Computed values

crystal  space group  functional  volume per atom [Å3/atom]
alpha-NaN₃  -  r²SCAN  14
SnBaTe₂  R3̄m, rhombohedral  LDA  36